1. Sc4Co2Cd2In3 (P2/m): r²SCAN (remark: the magnetic order is undecided) largest atomic moment 1.25 μB, magnetisation 0.06 T, size of the spin polarisation at Fermi level 4 %, lead of parallel spins over the best other order 0.0 meV per magnetic atom
2. NdLuSc2O6 (111) surface (Ibca, #73): r²SCAN (remark: 4f levels left out) ionization energy 5.7 eV
3. In4Al (I4/m, #87): r2SCAN+rVV10 plasma frequency along a 9.88 eV, plasma frequency along b 9.88 eV, plasma frequency along c 10.16 eV, highest plasma frequency of any direction 10.16 eV
4. Nb2VO4 (Pnnm), (010) surface: r2SCAN+U surface energy 1.4 J/m2